Calculated properties

Calculations on the recoil ejection of MoCl2 from the surface of Cl/Mo(110) at a coverage of 7.2 atoms/nm² (MoCl2 kicked as a unit along the outward surface normal, shared ligands included, bound by 10 Mo-Mo and 4 Cl-Mo bonds, Mo 1.90 Å below the topmost atom, 0.84 nm² supercell, T = 0 K, one 9.827 eV recoil trajectory) with r²SCAN molecular dynamics yield a normal component of the MoCl2 kinetic energy after 190.78 fs of 0.70 eV and a normal component of the MoCl2 kinetic energy after 257.76 fs of 0.43 eV.